* α-cristobalite SiO2(101) with 4.9 single silanols per nm², surface O atom (bonded to Si, and to Hf of the adsorbate; 0.4 Å below the adsorbate-free surface's top heavy atom) beside the adsorbed product of the step O-Hf(NEt2)3* + H → O-Hf(NEt2)2(NEtCHMe)* + H2 (earlier: Hf(NEt2)4 binds at O-H and loses NEt2 as HNEt2), coverage 0.61 per nm²: r2SCAN on r2SCAN+rVV10 geometries (remark: the product may have lower forms) Bader charge on O in the ground state -1.49 e, final-state Bader charge of O, including the core-hole charge -0.85 e